Simulation summary

Within r2SCAN with HSE06 band edges, a Cl substitutional on O in orthorhombic Nb<sub>2</sub>CaO<sub>4</sub> [Pbcm] (site 4d at 0.49 0.64 0.25, in the growth that favours it most) (remark: further charges may be stable) is found to have a defect formation energy at the valence band maximum (q = +1) of 1.56 eV. Within HSE06 with spin–orbit coupling, p-type transport in rhombohedral GaInF<sub>6</sub> [R-3] (remark: The holes are so heavy that they may hop rather than move in bands, which the calculation assumes) is found to have a thermoelectric power at 300 K and a carrier density of 1e+18 cm⁻³ of 779 μV K⁻¹, a thermoelectric power at 300 K and a carrier density of 1e+19 cm⁻³ of 580 μV K⁻¹, a thermoelectric power at 300 K and a carrier density of 1e+20 cm⁻³ of 384 μV K⁻¹ and a thermoelectric power at 300 K and a carrier density of 1e+21 cm⁻³ of 198 μV K⁻¹. monoclinic Ba<sub>2</sub>AgB<sub>2</sub>O<sub>6</sub> [C2/m] was studied in r2SCAN shifted to the HSE06 gap, where its 589 nm absorption coefficient due to k-conserving transitions equals 60 per μm. Within r²SCAN, MgTi5Mn4 [P4/mmm] is found to have a C<sub>44</sub> of 56.9 GPa. Within r²SCAN, Gd2YMg3RhIr2 [Amm2] is found to have an electric field gradient V<sub>zz</sub> at Ir of 14.8 ×10²¹ V/m², an iridium electric field gradient (EFG) asymmetry parameter of 0.19, an unsigned quadrupole coupling constant (QCC) of Ir of 291 MHz and a highest nuclear quadrupole resonance frequency of iridium of 146 MHz. Rb2(C6HO4Cl2)2(C6H2O4Cl2)·6H2O [P-1] was studied in r2SCAN+rVV10 shifted to the HSE06 gap, where its 589 nm absorption coefficient due to k-conserving transitions equals 14 per μm. Ca2Pt2Ge [Fdd2] was studied in r²SCAN, where its electric field gradient V<sub>zz</sub> at Pt equals 32.0 ×10²¹ V/m² and its platinum electric field gradient (EFG) asymmetry parameter equals 0.81. Within r2SCAN with HSE06 band edges, a Nb substitutional on Ta in orthorhombic Ta<sub>3</sub>N<sub>5</sub> [Cmcm] (site 8f at 0 0.13 0.56, in equilibrium with the phases into which the crystal would decompose) is found to have a formation energy with the Fermi level at midgap of 0.53 eV. Within r²SCAN, the 193Ir Mössbauer spectrum of trigonal Ir<sub>2</sub>RuCo<sub>2</sub> [P-3m1] is found to have an Ir Mössbauer ΔE<sub>Q</sub> of 0.61 mm/s, an electric field gradient V<sub>zz</sub> at Ir of 3.97 ×10²¹ V/m² and an iridium electric field gradient (EFG) asymmetry parameter of 0.00. Si(111)/SiO<sub>2</sub> interface with interstitial Cl, abrupt model (1.95×10¹⁴ per cm²) was studied in r²SCAN (remark: another sort of site lies lower; a lone dopant may differ; an idealized interface; this method failed its lab check), where its ΔE<sub>seg</sub> (bulk Si → interface) equals -2.06 eV. Within r²SCAN, Sc4Rh2PtAu [R-3m] is found to have an electric field gradient V<sub>zz</sub> at Pt of 1.66 ×10²¹ V/m², a platinum electric field gradient (EFG) asymmetry parameter of 0.00, an electric field gradient V<sub>zz</sub> at Au of -1.54 ×10²¹ V/m² and a gold electric field gradient (EFG) asymmetry parameter of 0.00. Within r2SCAN+U, trigonal NpNiTbO<sub>6</sub> [P-31c] (remark: 4f levels left out) is found to have a formation enthalpy with spin-orbit coupling of -2.808 eV atom⁻¹. orthorhombic PtGe<sub>2</sub>(010)/cubic Cu<sub>3</sub>NbSe<sub>4</sub>(100) was studied in r2SCAN+rVV10, where its interface dipole equals 0.08 eV. Within r²SCAN, monoclinic PdNiLa<sub>3</sub> [C2/m] is found to have a total DOS at the Fermi energy of 0.73 per eV per atom and a Sommerfeld constant without mass enhancement of 8.60 mJ/(mol K²). tetragonal CdSnAs<sub>2</sub>(100) grown on cubic InAs(100), coincidence cell 3 was studied in r2SCAN+rVV10 with HSE06 band edges (remark: not checked against measurements), where its barrier height for holes going from CdSnAs<sub>2</sub> to InAs equals 0.08 eV and its barrier height for electrons going from InAs to CdSnAs<sub>2</sub> equals -0.02 eV. rhombohedral La<sub>6</sub>IO<sub>12</sub> [R-3] was studied in r²SCAN, where its shortest I–O bond length equals 2.03 angstrom and its shortest La–O bond length equals 2.34 angstrom. Ni on Nb's site in KNb3O8 [Cmcm] (site 8f at 0 0.37 0.06) was studied in r2SCAN with HSE06 band edges (remark: further charges may be stable), where its configuration-coordinate crossing-point barrier for electron capture by the +1 charge state equals 0.19 eV and its emission peak energy for radiative electron capture in charge state +1 equals 0.99 eV. The Fe interstitial in anatase TiO<sub>2</sub> [I4<sub>1</sub>/amd] was studied in r2SCAN with HSE06 band edges (remark: further charges may be stable), where its luminescence band width at 300 K for capture of a hole by the defect with charge +3 equals 0.67 eV. SrYbSi4N7 [P63mc] was studied in r2SCAN and HSE06, where its centre of the most intense infrared absorption band equals 806 cm^-1. trigonal HgCuKF<sub>6</sub> [P312] was studied in r²SCAN, where its electric field gradient V<sub>zz</sub> at Hg equals 17.2 ×10²¹ V/m², its mercury electric field gradient (EFG) asymmetry parameter equals 0.00, its unsigned quadrupole coupling constant (QCC) of Hg equals 161 MHz and its highest nuclear quadrupole resonance frequency of mercury equals 80.3 MHz. Within r2SCAN shifted to the HSE06 gap, monoclinic TiNp<sub>2</sub>Na<sub>3</sub>S<sub>6</sub> [C2/m] is found to have a refractive index at a wavelength of 589 nm of 1.72. Pb on S's site in galena (PbS) [Fm-3m] was studied in HSE06, where its transition level ε(+4/0) measured from the VBM equals 0.38 eV, its transition level ε(+4/0) measured down from the CBM equals 0.42 eV, its transition level ε(0/−1) measured from the VBM equals 0.46 eV and its transition level ε(0/−1) measured down from the CBM equals 0.35 eV. Within r²SCAN, monoclinic Pd<sub>2</sub>Ba<sub>6</sub>N [P2<sub>1</sub>/c] is found to have a transport spin polarization P<sub>t</sub> of -1 %. monoclinic IrRh<sub>2</sub>Fe [Cm] was studied in r²SCAN, where its electric field gradient V<sub>zz</sub> at Ir equals -1.69 ×10²¹ V/m², its iridium electric field gradient (EFG) asymmetry parameter equals 0.82, its unsigned quadrupole coupling constant (QCC) of Ir equals 33.3 MHz and its highest nuclear quadrupole resonance frequency of iridium equals 18.4 MHz.